DFT results

B1 In3 P4 in Amm2
functional: DFT-r2SCAN
harmonic mean of the directional hole effective masses: 0.137 m0

post-aragonite CaCO$_{3}$
functional: DFT (LDA)
remark: doubtful
harmonic mean of the directional hole effective masses: 1.380 m0

Cl1 F3 Ge1 in Cmc2$_{1}$, at 3 GPa
functional: r2SCAN+rVV10
remark: doubtful
harmonic mean of the directional hole effective masses: 2.631 m0

Ca1 Cs2 S4 Zn2 in C2/m, +2% uniaxial strain along [010], other dimensions held
functional: r2SCAN+D3(BJ)-ATM
remark: doubtful
harmonic mean of the directional hole effective masses: 0.985 m0

C$_{6}$H$_{2}$B$_{2}$Cl$_{2}$Se$_{4}$ in P-1, -1% biaxial strain in the (001) plane
functional: BEEF-vdW
remark: doubtful
harmonic mean of the directional hole effective masses: 2.817 m0

Zn2SeS in P-4m2
functional: DFT-r2SCAN
harmonic mean of the directional hole effective masses: 0.363 m0

Ga2F3 in C2/m, at 4 GPa
functional: DFT-r2SCAN
harmonic mean of the directional hole effective masses: 1.381 m0

Ni1 O8 Pt3 in P-3m1, +2.25% biaxial strain in the (0001) plane
functional: r2SCAN+rVV10
harmonic mean of the directional hole effective masses: 2.539 m0
strain energy: 14.50 meV atom⁻¹
average in-plane normal stress (+ tensile, − compressive): 9.418 GPa

C$_{22}$H$_{18}$N$_{4}$O$_{6}$S$_{2}$ in P2$_{1}$/c, +0.5% uniaxial strain along [100]
functional: r2SCAN+D3(BJ)-ATM
remark: doubtful
harmonic mean of the directional hole effective masses: 4.647 m0

Hg3 Mg5 S7 Se1 in P3m1
functional: rSCAN
harmonic mean of the directional hole effective masses: 0.465 m0

C30H36Br2N2O4 in P-1
functional: r2SCAN+D3(BJ)
remark: doubtful: the cell isn't fully relaxed
harmonic mean of the directional hole effective masses: 3.292 m0

Ba3 O9 Ti2 Zr1 in Pmm2, at 3 GPa
functional: DFT-r2SCAN
remark: doubtful
harmonic mean of the directional hole effective masses: 1.322 m0

Mg5 Pb1 Se4 Te2 in P3m1
functional: DFT-PBEsol
remark: doubtful
harmonic mean of the directional hole effective masses: 0.520 m0

pseudobrookite-type Al$_{2}$TiO$_{5}$, -1% uniaxial strain along [001]
functional: DFT-r2SCAN
harmonic mean of the directional hole effective masses: 1.034 m0
strain energy: 0.891 meV atom⁻¹
uniaxial stress (tension positive): -2.574 GPa

Bi1 Li1 O6 Sc2 in R3, -1.5% biaxial strain in the (0001) plane
functional: DFT-HSE06
remark: doubtful
harmonic mean of the directional hole effective masses: 1.810 m0

In3 O6 Sc1 in R-3
functional: TPSS
harmonic mean of the directional hole effective masses: 2.117 m0

Cs1 H4 Ni1 Rb1 in I-4m2, on the lattice of CsRbPdH4
functional: DFT-PBEsol
remark: doubtful
harmonic mean of the directional hole effective masses: 8.825 m0

Br5 K2 Li3 in C2/m
functional: DFT-PBEsol
harmonic mean of the directional hole effective masses: 1.120 m0

Cd1 Pb2 Se4 Sn1 in P3m1
functional: DFT-r2SCAN
harmonic mean of the directional hole effective masses: 0.595 m0

Br6 C6 in P2$_{1}$/c, on the lattice of C6I6
functional: BEEF-vdW
remark: doubtful
harmonic mean of the directional hole effective masses: 3.359 m0

Cd2 Li2 Rb1 Te4 Tl1 in C222
functional: TASK
remark: doubtful
harmonic mean of the directional hole effective masses: 0.564 m0

Mg2Hg3Zn2S7 in R3m
functional: BLYP
harmonic mean of the directional hole effective masses: 0.348 m0

Sr2Ca2AsBiO in I4mm, +3% biaxial strain in the (110) plane, other dimensions held
functional: DFT-PBEsol
remark: doubtful
harmonic mean of the directional hole effective masses: 0.247 m0

Cl6 Pb1 Si1 in Fm-3m
functional: DFT-PBEsol
remark: doubtful
harmonic mean of the directional hole effective masses: 1.478 m0